DD-PBE0 on HSE06 geometries gives the S_O–Va_O center in baddeleyite-type hafnium dioxide (charge -1, spin 1/2, on the O site with 3 Hf at a mean 2.08 Å and the O site with 3 Hf at a mean 2.08 Å, about C1 symmetry, nucleus: O with 4 Hf at 2.14 to 2.26 Å, 2.14 Å from the atom with the most spin) (remark: this charge is never the stable one) a ¹⁷O Fermi contact term of -2.32 MHz, an anisotropic part b of the ¹⁷O hyperfine interaction (A∥ = a_iso + 2b) of -6.21 MHz and a net spin within the atom's Voronoi cell of 0.074 electrons.
PBEsol on HSE06 geometries predicts that Pd_Zr in monoclinic zirconium oxide [P2₁/c, no. 14] (charge -1, spin 1/2, about C1 symmetry, nucleus: O with 1 Pd at 2.14 Å and 3 Zr at 2.16 to 2.27 Å, 2.14 Å from the atom with the most spin) has a ¹⁷O Fermi contact term of -9.07 MHz, an anisotropic part b of the ¹⁷O hyperfine interaction (A∥ = a_iso + 2b) of -3.60 MHz, a ¹⁷O NQCC of -3.65 MHz and a net spin within the atom's Voronoi cell of 0.020 electrons.
r2SCAN on HSE06 geometries predicts that Zn on Al's site next to Zn on Al's site in α-Al2O3 [R-3c] (charge -1, spin 1/2, about C1 symmetry, nucleus: O with 3 Al at 1.82 to 1.93 Å and 1 Zn at 1.92 Å, 3.91 Å from the atom with the most spin) (remark: HSE06, which gave the structure, may spread the hole too far; in a test radical the isotropic part was over 25% off the all-electron value) has a ¹⁷O Fermi contact term of -14.0 MHz and an anisotropic part b of the ¹⁷O hyperfine interaction (A∥ = a_iso + 2b) of -10.1 MHz.
hybrid DFT (HSE06) gives Sc_Hf in hafnium zirconate [Pc, no. 7] (polar orthorhombic phase, Hf and Zr in alternate (001) planes, charge 0, spin 1/2, about C1 symmetry, nucleus: O with 1 Hf at 2.02 Å, 1 Zr at 2.12 Å and 1 Sc at 2.16 Å, 2.69 Å from the atom with the most spin) (remark: a lower, rearranged state exists) a ¹⁷O Fermi contact term of -6.23 MHz, an anisotropic part b of the ¹⁷O hyperfine interaction (A∥ = a_iso + 2b) of -7.17 MHz, a net spin within the atom's Voronoi cell of 0.040 electrons, a spin-up minus spin-down s occupation in the atom's PAW sphere of 0.001 electrons and an atomic p spin population ρ_p (PAW sphere) of 0.036 electrons.